## HfBr* + H* ⟶ Hf* + HBr* over the Si termination of HfSi(210) (axes b < c < a)
optB88-vdW//rev-vdW-DF2 results
remark: the same calculation in rev-vdW-DF2 missed its lab check; no saddle, and the path may rise further
barrier along the proposed path, relative to the separately adsorbed reactants: 2.66 eV